Task: estimate the LAK on r2SCAN geometries result for an In atom (neighbours O at 2.07, 2.07, 2.08 and 2.10 Å; nearest metal Zn at 3.09 Å; 2.3 Å from the defect) at an O vacancy holding one H (charge 0; as H on metal; the missing O was bonded to 3 In and 1 Ga; nearest metals In at 1.9 Å, Zn at 2.1 Å, In at 2.3 Å, Ga at 3.0 Å and Ga at 3.5 Å) in reduced-density amorphous InGaZnO<sub>4</sub> (ρ = 5.53 g cm⁻³) (remark: a learned potential made the glass; this form is never the stable one in HSE06).
Answer: s-projected atomic spin population (PAW sphere) 0.013 electrons, p-electron spin moment of the atom within its PAW sphere 0.003 electrons and spin-up minus spin-down d occupation in the atom's PAW sphere 0.002 electrons